Within r2SCAN, the (120) surface of Ni5Si3 (Amm2) (no spin) is found to have a work function of 4.85 eV.

Within r2SCAN+D4, a (0001)-oriented Hf₂AsSe₂ surface (R3̄m, rhombohedral) is found to have a work function of 4.98 eV.

a (112)-oriented intermetallic MgIrIn surface (P4₂/mmc, tetragonal) was studied in r2SCAN, where its work function equals 4.19 eV.

Within r2SCAN, a (110)-oriented ordered TcGa₀.₅Al₀.₅Ge surface (P4mm, tetragonal) is found to have a work function of 4.19 eV.